Computed values

Crystal  Space group  System  Method  Remark  Result
bare (110)-oriented molybdenum surface  -  O atom (bonded to C and Hf, and to Mo of the surface; one of 3 alike) of intact adsorbed Hf(OiPr)4, surface coverage 0.65 nm⁻²  PBEsol ΔSCF on r2SCAN+rVV10 geometries  its lab check passed, but had no case like this  core-level O 1s binding energy (from the Fermi level, calibrated to one measured line) 531.49 eV
amorphous form of InGaZnO4  -  Ga atom (with a share of the trapped electrons; neighbours O at 1.87, 1.89 and 1.90 Å; nearest metal Zn at 2.63 Å; 1.89 Å from the defect) at an O vacancy holding one H (charge -1; as H on metal; the missing O was bonded to 1 Ga and 3 Zn; nearest metals Zn at 1.6 Å, Zn at 1.8 Å, Ga at 1.9 Å, Zn at 2.0 Å and In at 3.4 Å)  LAK on r2SCAN geometries  such values missed their lab check; a learned potential made the glass; metals trap two of the electrons, and in HSE06 such forms are almost never as stable as charge +1  quadrupole coupling C_Q of ⁷¹Ga -11.1 MHz; field-gradient asymmetry η 0.58
gaseous Ga(OH)(Me-amd)2  -  name: bis(N,N'-dimethylacetamidinato)(hydroxo)gallium  G0W0@ωB97X-D3(BJ)//ωB97X-D3(BJ)  not checked against measurements  binding energy of occupied level 2 (counted from the highest, with levels of like energy grouped) 9.6 eV; binding energy of occupied level 3 (counted from the highest, with levels of like energy grouped) 10.0 eV; binding energy of occupied level 4 (counted from the highest, with levels of like energy grouped) 10.4 eV; binding energy of occupied level 5 (counted from the highest, with levels of like energy grouped) 11.1 eV; binding energy of occupied level 6 (counted from the highest, with levels of like energy grouped) 11.6 eV; binding energy of occupied level 7 (counted from the highest, with levels of like energy grouped) 11.7 eV
[Zr(C2H3O2)2(H2O)4]2+ in water  -  dodecahedral, singlet, ligand bound by 4 carboxyl O; ligand, in any protonation state: acetate  ωB97M-V/SMD//B3LYP-D4 with no outer waters  -  intrinsic atomic orbital charge on Zr 1.86 e; mean intrinsic atomic orbital charge per acetate ligand -0.42 e; mean intrinsic atomic orbital charge per water ligand 0.25 e; intrinsic atomic orbital charge on the most positive H 0.457 e
freestanding (-101)-oriented monoclinic HfO2 (P21/c) thin film with a thickness of 8 cation layers  -  4 H2O(ads) per side per cell, cell area 35 Å²  r2SCAN+rVV10  not checked against measurements  change from the bulk in the spacing between cation layers 1 and 2 (counted from the surface, mean of both faces) 2.4 %; change from the bulk in the spacing between cation layers 2 and 3 (counted from the surface, mean of both faces) 1.0 %; change from the bulk in the spacing between cation layers 4 and 5 (counted from the surface, mean of both faces) 0.6 %
acid hydrolysis of the Si–O bond in the SiO2 cluster model Si(OSiH3)F2-OSiH3 by aqueous H3O⁺  -  plus 4 explicit H2O, etchant conc. 1 M, proceeding associatively  PBE0-D3(BJ)/SMD//B3LYP-D4  this method missed its lab check; probably too high, as the hydronium must stay beside the bond  Gibbs energy of the reactant complex relative to the separated reactants (25 °C) 32.2 kJ/mol; Gibbs energy of the first transition state relative to the separated reactants (Si-O forms, 25 °C) 65.5 kJ/mol; Gibbs energy of the first intermediate relative to the separated reactants (adduct, 25 °C) 54.7 kJ/mol; Gibbs energy of the second transition state relative to the separated reactants (2 H transfers, 25 °C) 63.1 kJ/mol; Gibbs energy of the second intermediate relative to the separated reactants (adduct, 25 °C) 57.2 kJ/mol; Gibbs energy of the third transition state relative to the separated reactants (Si-O breaks, 25 °C) 65.5 kJ/mol
reaction Mo(cyclo[CCHCHCHCHCH])* → Mo* + cyclo[CCHCHCHCHCH]* on Mo/Si-terminated tetragonal MoSi2(110)  -  -  harmonic transition-state theory on optB88-vdW//rev-vdW-DF2  the same calculation in rev-vdW-DF2 missed its lab check on barriers; DFT didn't follow the whole path  log10 of the forward rate constant in s⁻¹ (200 °C) -1.7; log10 of the forward rate constant in s⁻¹ (300 °C) 0.8; log10 of the forward rate constant in s⁻¹ (400 °C) 2.6; log10 of the backward rate constant in s⁻¹ (300 °C, per site at unit coverages) 11.6
diamond cubic Si  Fd-3m  Se on Si's site next to Zn on Si's site, charge +1, spin 1/2, about Cs symmetry, nucleus: Se with 3 Si at 2.44 to 2.45 Å and 1 Zn at 2.62 Å, part of the defect, 3.99 Å from the atom with the most spin  hybrid DFT (HSE06)  probably depends on the cell's size  net spin on the atom (in its Voronoi cell) 0.005 electrons; net p spin on the atom (in its PAW sphere) 0.002 electrons; net d spin on the atom (in its PAW sphere) 0.001 electrons
h-BN  P63/mmc  Be on B's site, net spin 1 μB at charge 0 and 0 μB at charge -1  HSE06 + one-dimensional multiphonon theory  from an extrapolated curve; near or past the s-wave limit, so it only shows fast capture; such values missed their lab check badly, and real capture can be far faster  direct multiphonon capture cross-section at 300 K (hole capture at charge -1) 2.8e-13 cm²; direct multiphonon capture cross-section at 150 K (hole capture at charge -1) 5.5e-13 cm²; direct multiphonon capture cross-section at 450 K (hole capture at charge -1) 1.9e-13 cm²; direct multiphonon capture coefficient at 300 K (hole capture at charge -1) 2.1e-06 cm³/s; activation energy of the capture cross-section near 300 K (hole capture at charge -1) -0.03 eV
cubic palladium  Fm-3m, cubic  I interstitial (I_i), lowest-energy site, I referenced to gas-phase I2  RPBE on rescaled r2SCAN geometries  not checked against measurements; run without spin, though r2SCAN would give the crystal moments; the small cell strains the interstitial, raising its energy  solution energy (without zero-point energy) 4.13 eV; solution energy (with zero-point energy from r2SCAN) 4.16 eV
monoclinic zirconia  -  N incorporated on the O sublattice paired with Ta incorporated on the Zr sublattice (NO–TaZr), charge -1, spin 1/2, on the O site with 4 Zr at a mean 2.21 Å, about C1 symmetry, nucleus: Zr with 6 O at 2.08 to 2.29 Å and 1 N at 2.12 Å, 3.93 Å from the atom with the most spin  r2SCAN on HSE06 geometries  -  net spin on the atom (in its Voronoi cell) 0.032 electrons
cubic tantalum carbide  Fm-3m, cubic  interstitial Sn (Sn_i) diffusion  RPBE on r2SCAN geometries  not checked against measurements  migration barrier (in all three dimensions) 3.86 eV; solution energy at the highest saddle (against bulk Sn) 16.57 eV; energy of the true interstitial above the lowest form, where it takes a host atom's site 2.52 eV; migration barrier as a true interstitial, never resting on a host atom's site 1.34 eV
sinoite (disilicon dinitride oxide)  -  N on the O site paired with N on the O site (NO–NO), most stable configuration of each charge state  DFT (r2SCAN)  the supercell may bias an open shell's anisotropy; not checked against measurements  slope of the formation energy with tensile biaxial strain in the (001) plane (charge +1, Fermi level at the valence band top) -141 meV/%; slope of the formation energy with tensile strain under uniaxial stress along [100] (charge +1, Fermi level at the valence band top) 14 meV/%
Hf-site-substituted SrHfO3 in the perovskite structure (1 Ge per 8 f.u.)  -  space group R-3, zero stress, pseudocubic axes with a ≤ b ≤ c  PBEsol on r2SCAN+rVV10 geometries  not checked against measurements; functionals give different space groups  mean Born effective charge of Ge along a 4.75 e; mean Born effective charge of Ge along b 4.75 e; mean Born effective charge of Ge along c 4.75 e; mean Born effective charge of O along a -2.70 e; mean Born effective charge of O along b -2.70 e; mean Born effective charge of O along c -2.70 e
tetragonal zirconium silicate  I41/amd, tetragonal  Al incorporated on the Si sublattice (AlSi)  hybrid DFT (HSE06)  the carriers may be the host's own; a charge may not be stable; the host's gap may be too narrow; not checked against measurements  transition level above valence band (+1/0) 0.22 eV; transition level below conduction band (+1/0) 6.24 eV
amorphous In-Ga-Zn oxide (In:Ga:Zn = 1:1:4)  -  Zn atom (bonded to 4 O at 1.89 to 2.14 Å), defect-free, quenched sample 5  HSE06 on r2SCAN geometries  such values missed their lab check; a learned potential made the glass  quadrupole coupling C_Q of ⁶⁷Zn -30.3 MHz
reaction Ru(dmbd)(CO)3* + O* → Ru(dmbd)(CO)2* + CO2* on Ru(10-15)  -  dmbd: 2,3-dimethylbutadiene  harmonic transition-state theory on rev-vdW-DF2  this method missed its lab check on barriers; the barrier may be far too high, as the path may not begin at the reactant's lowest pose; only an estimate, as no saddle converged  log10 of the forward rate constant in s⁻¹ (200 °C, per site at unit coverages) -1.2; log10 of the forward rate constant in s⁻¹ (300 °C, per site at unit coverages) 1.3; log10 of the forward rate constant in s⁻¹ (400 °C, per site at unit coverages) 3.2
H-containing O_C complex near the SiO2/4H-SiC(11-20) interface  -  interface 1, 2.5 Å inside the 4H-SiC  HISS  one site in one model; not checked against measurements  passivation reaction energy (negative if exothermic) exchanging atoms with H2 molecules (Fermi level at mid-gap of 4H-SiC) -0.79 eV
the gas-phase protolysis TaH2Cp2(OH) + H2O → TaHCp2(OH)2 + H2  -  -  transition-state theory with Eckart tunneling on ωB97M-V//ωB97X-D3(BJ)  this method missed its lab check on rates; part of the path wasn't followed, so the barrier may be higher  log10 of the rate constant in cm³ molecule⁻¹ s⁻¹ (100 °C, high-pressure limit) -26.7; log10 of the rate constant in cm³ molecule⁻¹ s⁻¹ (200 °C, high-pressure limit) -23.9; log10 of the rate constant in cm³ molecule⁻¹ s⁻¹ (300 °C, high-pressure limit) -22.1; log10 of the rate constant in cm³ molecule⁻¹ s⁻¹ (400 °C, high-pressure limit) -20.7
zinc oxide  -  C incorporated on the O sublattice (CO), total magnetization (μB): 3 for q = +1, 2 for q = 0  DD-r2SCAN  one charge is never the lowest (negative U); such values missed their lab check  emission width at 0 K (electron capture at charge +1) 0.40 eV; emission width at 0 K (hole capture at charge 0) 0.39 eV
lone Pt ad-atom directly on RuAl(110), with no layer in between  -  -  transition-state theory on RPBE with rev-vdW-DF2's prefactor  the same calculation in r2SCAN+rVV10 missed its lab check on barriers  rate per path of hopping in the easiest direction (25 °C) 3200 s⁻¹; rate per path of hopping in the easiest direction (100 °C) 180000 s⁻¹; rate per path of hopping in the easiest direction (250 °C) 1.9e+07 s⁻¹; rate per path of hopping in the easiest direction (400 °C) 2.5e+08 s⁻¹
tungsten film growth reaction W(CO)6(g) + 6 HCOOH(g) → W(s) + 6 CO2(g) + 6 CO(g) + 6 H2(g)  -  -  r2SCAN+rVV10//rev-vdW-DF2  this method missed its lab check, putting depositions too far uphill  electronic reaction energy 5.51 eV; reaction free energy with each gas at 1 bar (200 °C) -2.53 eV; reaction free energy with each gas at 1 bar (300 °C) -3.90 eV; reaction free energy with each gas at 1 bar (400 °C) -5.28 eV
shorted MIM capacitor with a monoclinic (P21/c) Hf0.5Zr0.5O2(001) dielectric and Rh(110) electrodes  -  8 cation planes thick, ordered alloy, clamped to the polar phase's lattice, twofold axis a along the polar phase's long axis, fcc Rh strained to fit the film, abrupt single-domain model  PBEsol with a finer k-mesh on r2SCAN+rVV10 geometries  the same calculation in HSE06 missed its lab check  electron barrier (mean of both interfaces) 1.23 eV; hole barrier (mean of both interfaces) 2.55 eV
amorphous In-Ga-O with In:Ga = 1:1  -  Ga atom (neighbours O at 1.81, 1.83, 1.83 and 1.84 Å; nearest metal Ga at 3.10 Å; 2.43 Å from the defect) at interstitial H (charge +1; as a hydroxyl; nearest metals Ga at 2.4 Å, Ga at 2.5 Å, In at 2.6 Å, In at 2.6 Å and In at 2.7 Å)  HSE06 ΔSCF on r2SCAN geometries  not checked against measurements; a learned potential made the glass; without the cell's charged background, about 0.2 eV higher per unit of positive charge  core-level Ga 2p binding-energy shift (relative to its element's mean in the defect-free film) 0.23 eV